Computed values

We ran optB86b-vdW on LaZn2In in Pmma and found that its density of states within about 0.2 eV of the Fermi level is 0.429 states/eV per atom.

When a slab model of the (10-10) surface of Ni₂Zn₂Ge (approximately 14 Å thick, indexed in the ordered unit cell, with Pt on the outermost Ni sites) is calculated with DFT-PBEsol, the density of states within about 0.2 eV of the Fermi level is 0.420 states/eV per atom.

When the (111) face of Pd₃Ag in Pm-3m (9.0-Å-thick slab) is calculated with DFT-HSE06, the density of states within about 0.2 eV of the Fermi level is 0.711 states/eV per atom.

We ran HISS on the (010) face of Ba₃In₄Ge₂ in C2/m (4.8-Å-thick slab) and found that its density of states within about 0.2 eV of the Fermi level is 0.690 states/eV per atom.

When a slab model of the (100) surface of YRu₂GeSi (ca. 8 Å thick, outermost ruthenium exchanged for cobalt) is calculated with DFT-PBEsol, the density of states within about 0.2 eV of the Fermi level is 0.720 states/eV per atom, the spin polarisation near the Fermi level is -14.31 % and the largest spin moment on one atom is 0.796 μB.

We ran DFT-r2SCAN on the (111) surface of WAl in Fd-3m (10.8 Å film) and found that its density of states within about 0.2 eV of the Fermi level is 0.462 states/eV per atom.

When the (100) face of ScHf₂Si₂ in P4/mbm (3.5-Å-thick slab) is calculated with HSE03+SOC, the density of states within about 0.2 eV of the Fermi level is 0.934 states/eV per atom.

We ran DFT-r2SCAN on the (0001) face of Ca₃Mg₄ in P6₃/m (8.2-Å-thick slab) and found that its density of states within about 0.2 eV of the Fermi level is 0.818 states/eV per atom.